DFT results

SevenNet-l3i5 (machine-learned potential) run on PbGe3 (space group P3m1, trigonal) finished: Hill shear modulus = 12.62 GPa, VRH Young's modulus = 34.85 GPa, elastic constant C11 = 66.02 GPa, elastic constant C12 = 39.04 GPa, elastic constant C13 = 39.35 GPa, elastic constant C33 = 73.08 GPa
PBE+D3(BJ) run on SnZnO2 (space group P4mm, tetragonal), P = 3 GPa finished: relative change in volume ΔV/V_0 = -8.301 %